Calculated properties

Q: What does harmonic transition-state theory on r2SCAN+rVV10//rev-vdW-DF2 give for the bond-breaking step that turns adsorbed CH3CH(CH3)NCCH2 into adsorbed CH3C(CH3)NCCH2 plus hydrogen adatom on Ni/Si-terminated NiSi(111) (remark: the same calculation in rev-vdW-DF2 missed its lab check on barriers)?
A: The base-10 logarithm of the forward reaction rate constant in s⁻¹ at 200 °C is 3.0, the base-10 logarithm of the forward reaction rate constant in s⁻¹ at 300 °C is 4.8, the base-10 logarithm of the forward reaction rate constant in s⁻¹ at 400 °C is 6.1, the log10(k_rev/s⁻¹) at 300 °C, per site at unit coverages is 3.5 and the log10 of the reaction probability per gas-surface collision at 300 °C is 0.0.

Q: What does harmonic transition-state theory on r2SCAN+rVV10//rev-vdW-DF2 give for the reaction Si2H6* + F* → SiH3SiH2* + HF* on Mo(110) precovered with 7.1 F per nm² (1.12 nm² cell) (remark: the same calculation in rev-vdW-DF2 missed its lab check on clean surfaces' barriers; the layer rearranges into a higher form than its reference, and a lower one may exist; an adsorbate has partly split; an adsorbed state may be short-lived; it may split as it lands)?
A: The log₁₀(k1/s⁻¹), forward step, per site with θ = 1 for each adsorbed reactant, T = 200 °C is -4.9, the log₁₀(k1/s⁻¹), forward step, per site with θ = 1 for each adsorbed reactant, T = 300 °C is -1.6 and the log₁₀(k1/s⁻¹), forward step, per site with θ = 1 for each adsorbed reactant, T = 400 °C is 0.7.